{"compound": "AcRePO", "space_group": "P4/nmm", "method": "r2SCAN", "calculated band-gap energy [eV]": 0.00}
{"compound": "NiPd₂Sb₂", "space_group": "Ibam", "method": "r2SCAN", "electric field gradient Vzz at Ni [×10²¹ V/m²]": -3.12, "(Vxx − Vyy)/Vzz at the Ni site": 0.66, "modulus of the nickel nuclear quadrupole coupling e²Qq/h [MHz]": 12.2, "highest ν_NQR(Ni) [MHz]": 6.55, "electric field gradient Vzz at Pd [×10²¹ V/m²]": 4.17, "(Vxx − Vyy)/Vzz at the Pd site": 0.54}
{"compound": "Pt5GaAl2", "space_group": "Pbam", "method": "r2SCAN", "modulus of the aluminum nuclear quadrupole coupling e²Qq/h [MHz]": 5.00, "highest ν_NQR(Al) [MHz]": 1.46}
{"compound": "Cs₂NaAg₃F₁₂", "space_group": "R3̄", "method": "r2SCAN", "Bader volume averaged over Cs sites [Å^3]": 36.3, "Bader volume averaged over Na sites [Å^3]": 7.8, "Bader volume averaged over Ag sites [Å^3]": 14.5, "Bader volume averaged over F sites [Å^3]": 15.7}
{"compound": "Fe3Ni", "space_group": "P4/mmm", "method": "r2SCAN", "energy width ΔE of the hyperbolic window [eV]": 0.00, "interband ε2 averaged over 800–2500 nm": 23}
{"compound": "CsMg₄Sb₃", "space_group": "P4/mmm", "method": "r²SCAN+SOC", "energy separation of the spin-split valence bands [meV]": 0.00, "k-linear spin-splitting coefficient of the valence band [eV Å]": 0.00, "SOC-induced conduction-band spin splitting [meV]": 0.00, "k-linear conduction-band spin-splitting coefficient [eV Å]": 0.00}
{"compound": "Sr₃GaN₃", "space_group": "R3m", "method": "r2SCAN", "modulus of the gallium nuclear quadrupole coupling e²Qq/h [MHz]": 85.4, "highest ν_NQR(Ga) [MHz]": 42.7, "electric field gradient Vzz at N [×10²¹ V/m²]": 3.21, "(Vxx − Vyy)/Vzz at the N site": 0.33, "modulus of the nitrogen nuclear quadrupole coupling e²Qq/h [MHz]": 1.59, "highest ν_NQR(N) [MHz]": 1.32}
{"compound": "Sc₅HfGa₆", "space_group": "Immm", "method": "r2SCAN", "V/N [Å^3/atom]": 18.5}
{"compound": "La₂Ir₄AlSi₃", "space_group": "P4̄m2", "method": "r2SCAN", "La 5d orbital occupancy per atom": 2.2, "EF-referenced center of mass of the occupied La 5d partial DOS [eV]": -3.04, "La 4f orbital occupancy per atom": 0.2, "EF-referenced center of mass of the occupied La 4f partial DOS [eV]": -2.23, "Ir 5d orbital occupancy per atom": 8.1, "EF-referenced center of mass of the occupied Ir 5d partial DOS [eV]": -3.24}
{"compound": "Ge₅F₁₂", "space_group": "P2₁/c", "method": "HSE06", "calculated band-gap energy [eV]": 5.80}
{"compound": "CaNi₂Ga₅", "space_group": "Immm", "method": "r2SCAN", "Ni 3d orbital occupancy per atom": 8.9, "EF-referenced center of mass of the occupied Ni 3d partial DOS [eV]": -2.19, "Ga 4s orbital occupancy per atom": 1.1, "EF-referenced center of mass of the occupied Ga 4s partial DOS [eV]": -6.53, "Ga 4p orbital occupancy per atom": 2.3, "EF-referenced center of mass of the occupied Ga 4p partial DOS [eV]": -3.68}
{"compound": "NiCu₄Ga", "space_group": "C2/m", "method": "r2SCAN", "first-neighbor distance r(Cu–Cu) [angstrom]": 2.46, "closest Ni–Ga contact distance [angstrom]": 2.50}
{"compound": "V₂CrB₂", "space_group": "P4/mbm", "method": "r2SCAN", "logarithmic volume derivative of the magnetic moment": 13.4, "bulk modulus B [GPa]": 261}
{"compound": "LaMg₆Si₂", "space_group": "P4/mmm", "method": "r2SCAN", "rigidity modulus [GPa]": 38.0, "E [GPa]": 92.4, "Poisson's ratio": 0.22, "density [g/cm^3]": 2.86, "bulk modulus B [GPa]": 54.0, "universal elastic anisotropy (AU)": 0.11}
{"compound": "MgAu₂Sn", "space_group": "Pm", "system": "Sn-119 Mossbauer data", "method": "r2SCAN", "δIS (Sn, rel. to CaSnO₃ or SnO₂) [mm/s]": 2.25, "QS(Sn) [mm/s]": -0.68, "electric field gradient Vzz at Sn [×10²¹ V/m²]": 8.06, "(Vxx − Vyy)/Vzz at the Sn site": 0.36}
{"compound": "Pt₈CuGa₂", "space_group": "C2/m", "method": "r2SCAN", "unscreened plasma energy of the conduction electrons [eV]": 3.74, "lowest bare plasma energy over all polarisations [eV]": 3.60, "localized surface plasmon resonance quality factor −ε1/ε2 at 633 nm": 0.48, "absorptance averaged over the solar spectrum in the opaque limit [%]": 33, "daylight transmittance of a 10 nm film [%]": 21, "energy width ΔE of the hyperbolic window [eV]": 0.00}
{"compound": "BaTi₆O₁₁", "space_group": "Cmc2₁", "method": "r²SCAN+U", "effective mass of electrons [m₀]": 2.70}
{"compound": "NaEuTl₂", "space_group": "Fm3̄m", "method": "r2SCAN", "L* value": 87, "redness (a*)": 0.00, "b* value": 10, "CIELAB chroma C*": 10}
{"compound": "K2CrF6", "space_group": "P63mc", "method": "HSE06", "max. abs. magnetic moment per Cr atom (within atomic spheres) [Bohr magnetons]": 1.63}
{"compound": "BaRhSi₃", "space_group": "I4mm", "method": "r2SCAN", "electric field gradient Vzz at Ba [×10²¹ V/m²]": 2.70, "(Vxx − Vyy)/Vzz at the Ba site": 0.00, "modulus of the barium nuclear quadrupole coupling e²Qq/h [MHz]": 15.4, "highest ν_NQR(Ba) [MHz]": 7.70, "electric field gradient Vzz at Rh [×10²¹ V/m²]": -2.06, "(Vxx − Vyy)/Vzz at the Rh site": 0.00}
{"compound": "HfV₂", "space_group": "P6₃/mmc", "method": "r2SCAN", "formation energy per atom [eV atom⁻¹]": 0.02}
{"compound": "Au₃GaSn", "space_group": "C2/m", "method": "r2SCAN", "Sn 5s orbital occupancy per atom": 1.6, "EF-referenced center of mass of the occupied Sn 5s partial DOS [eV]": -7.21, "Sn 5p orbital occupancy per atom": 2.6, "EF-referenced center of mass of the occupied Sn 5p partial DOS [eV]": -3.79}
{"compound": "RaSrSi", "space_group": "Pnma", "method": "r2SCAN", "formation energy per atom [eV atom⁻¹]": -0.40}
{"compound": "LaMg₂Ag", "space_group": "Cmcm", "method": "r2SCAN", "elastic constant C44 [GPa]": 22.0, "elastic constant C55 [GPa]": 42.5, "elastic constant C66 [GPa]": 25.9}